Simulation summary

BeZnS2 (beryllium zinc sulfide) [No. 8], (010) slab, t_film = 9.0 Å | PET-OMat-S (machine-learned potential) | specific surface energy 0.5 J m⁻²
Sr2RhGa intermetallic [No. 160], (11-20) slab, t_film = 4.3 Å | vdW-DF-cx (remark: doubtful: it includes the strain energy of another functional's geometry) | specific surface energy 0.8 J m⁻²